Sr2TiO4 in the Ruddlesden-Popper structure with lanthanum on strontium sites and scandium on titanium sites (1 La and 1 Sc in 4 formula units), lowest arrangement found, stress-free, space group P1, the ideal Ruddlesden-Popper cell's axes a ≤ b | r2SCAN+rVV10 (remark: this method missed its lab check; the cell is polar, so this may be a frozen ferroelectric's response) | frequency of the a-polarised soft phonon 137 1/cm | soft-mode frequency ωs in the b direction 134 1/cm | soft-mode wavenumber along c 217 1/cm | soft-mode fraction of the ionic dielectric tensor component ε_ion,aa 0.50 | soft-mode fraction of the ionic dielectric constant along b 0.50 | soft-mode dielectric strength normalised to the sum over all polar phonons (E ∥ c) 0.12
Hf-doped CaTiO3 perovskite (7 Hf replacing Ti per 8 f.u.), unstressed P-1 structure, one quasi-random configuration, a ≤ b ≤ c in pseudocubic notation | LDA (remark: the same calculation in r2SCAN+rVV10 missed its lab check) | frequency of the a-polarised soft phonon 88 1/cm | soft-mode frequency ωs in the b direction 255 1/cm | soft-mode wavenumber along c 255 1/cm | soft-mode fraction of the ionic dielectric tensor component ε_ion,aa 0.23 | soft-mode fraction of the ionic dielectric constant along b 0.16 | soft-mode dielectric strength normalised to the sum over all polar phonons (E ∥ c) 0.15
Ruddlesden-Popper Sr3Ti2O7 with 2 Sn for Ti in 2 formula units, lowest arrangement found, stress-free, space group P21/m, the ideal Ruddlesden-Popper cell's axes a ≤ b | LDA (remark: the same calculation in r2SCAN+rVV10 missed its lab check) | frequency of the a-polarised soft phonon 117 1/cm | soft-mode frequency ωs in the b direction 117 1/cm | soft-mode wavenumber along c 146 1/cm | soft-mode fraction of the ionic dielectric tensor component ε_ion,aa 0.34 | soft-mode fraction of the ionic dielectric constant along b 0.34 | soft-mode dielectric strength normalised to the sum over all polar phonons (E ∥ c) 0.10
rutile cell of 16 TiO2 formula units with substitution of 1 La for Ti and 1 F for O, lowest-energy arrangement identified, zero stress, space group Cm (No. 8), axes of the ideal rutile cell with a ≤ b | PBEsol (remark: the same calculation in r2SCAN+rVV10 missed its lab check; the rutile cell is partly reconstructed; the rutile cell can't hold a distortion that may lower it; the cell is polar, so this may be a frozen ferroelectric's response; undoped rutile TiO2 comes out much too soft) | frequency of the a-polarised soft phonon 40 1/cm | soft-mode frequency ωs in the b direction 40 1/cm | soft-mode wavenumber along c 60 1/cm | soft-mode fraction of the ionic dielectric tensor component ε_ion,aa 0.67 | soft-mode fraction of the ionic dielectric constant along b 0.63 | soft-mode dielectric strength normalised to the sum over all polar phonons (E ∥ c) 0.28
Ruddlesden-Popper form of Ca3Ti2O7, Cmc2_1 (No. 36), relaxed to zero stress, a ≤ b along the ideal RP parent axes | LDA (remark: the same calculation in r2SCAN+rVV10 missed its lab check; the cell is polar, so this may be a frozen ferroelectric's response) | frequency of the a-polarised soft phonon 136 1/cm | soft-mode frequency ωs in the b direction 136 1/cm | soft-mode wavenumber along c 223 1/cm | soft-mode fraction of the ionic dielectric tensor component ε_ion,aa 0.16 | soft-mode fraction of the ionic dielectric constant along b 0.16 | soft-mode dielectric strength normalised to the sum over all polar phonons (E ∥ c) 0.26
rutile TiO2 with 2 Ti replaced by Sc and 1 oxygen vacancy in a supercell of 12 formula units, minimum-energy configuration among those sampled, fully optimized, Pm symmetry, axes as in undistorted rutile, ordered a ≤ b | r2SCAN+rVV10 (remark: this method missed its lab check; the rutile cell can't hold a distortion that may lower it; the cell is polar, so this may be a frozen ferroelectric's response; undoped rutile TiO2 comes out much too soft) | frequency of the a-polarised soft phonon 202 1/cm | soft-mode frequency ωs in the b direction 202 1/cm | soft-mode wavenumber along c 89 1/cm | soft-mode fraction of the ionic dielectric tensor component ε_ion,aa 0.19 | soft-mode fraction of the ionic dielectric constant along b 0.19 | soft-mode dielectric strength normalised to the sum over all polar phonons (E ∥ c) 0.36
perovskite superlattice with SrTiO3 and LaAlO3 layered parallel to the (001) plane, repeated bilayers of 1 and 1 cation planes, free of stress, P4bm symmetry, pseudocubic axes chosen so that a ≤ b | LDA (remark: the same calculation in r2SCAN+rVV10 missed its lab check; omits the quantum motion that keeps real SrTiO3 non-polar) | frequency of the a-polarised soft phonon 162 1/cm | soft-mode frequency ωs in the b direction 162 1/cm | soft-mode wavenumber along c 188 1/cm | soft-mode fraction of the ionic dielectric tensor component ε_ion,aa 0.37 | soft-mode fraction of the ionic dielectric constant along b 0.37 | soft-mode dielectric strength normalised to the sum over all polar phonons (E ∥ c) 0.30
Ba-doped SrTiO3 perovskite (1 Ba replacing Sr per 4 f.u.), (001) film, +3% epitaxial strain, Pm phase, pseudocubic setting a ≤ b | LDA (remark: the same calculation in r2SCAN+rVV10 missed its lab check; for one orientation of the dopants; the cell is polar, so this may be a frozen ferroelectric's response; r2SCAN+rVV10 missed a lab check of how strain shifts anatase's soft mode; omits the quantum motion that keeps real SrTiO3 non-polar) | frequency of the a-polarised soft phonon 141 1/cm | soft-mode frequency ωs in the b direction 76 1/cm | soft-mode wavenumber along c 131 1/cm | soft-mode fraction of the ionic dielectric tensor component ε_ion,aa 0.25 | soft-mode fraction of the ionic dielectric constant along b 0.15 | soft-mode dielectric strength normalised to the sum over all polar phonons (E ∥ c) 0.12